First-principles data

Formula; Symmetry; Case; Method; Result
GdSAt; Pmmn; -; r2SCAN+rVV10; "maximum local moment m_max 6.97 μ_B; saturation magnetization 0.00 T; ferromagnetic stabilization energy relative to the lowest competing magnetic order -3 meV per magnetic atom"
Y11CrW12O48; P2/m; -; r2SCAN+U; E_form -2.85 eV per atom
monoclinic Pt4B3; C2/c, #15; -; DFT-r2SCAN; E_form -0.18 eV per atom
monoclinic GaIr; C2/m, #12; neutral iridium monovacancy (VIr), Ir-rich; DFT-r2SCAN; defect formation energy 0.73 eV
orthorhombic Sr4NaSiS4; Pban, #50; -; DFT-r2SCAN; "volumetric mass density 3.28 g/cm^3; E_compound − E_competing phases 25 meV per atom; cohesive energy 4.43 eV per atom"
orthorhombic Al2BeSiO6; Pnma, #62; -; DFT-HSE06; calculated minimum direct energy gap 7.98 eV
Tl2TiF6; P-3m1; -; DFT-PBEsol; B_0 32 GPa
rhombohedral In5Ni3Cs3; R-3m, #166; -; r2SCAN+rVV10; "volumetric mass density 4.45 g/cm^3; cohesive energy 2.94 eV per atom"
TiNb2MoO10; P21/m; -; DFT-HSE06; calculated energy band gap 3.18 eV
orthorhombic ZrHfBa2N4; Pmma, #51; (001) face; RPBE; RPBE ΔE_ads(*C) 2.73 eV
monoclinic W2SnHfY2O12; P2, #3; -; DFT-r2SCAN; mean atomic volume 12.3 Å3/atom
orthorhombic Sc2Ba6Te3O18; Immm, #71; (011) face; DFT-r2SCAN; surface energy σ 1.16 J m-2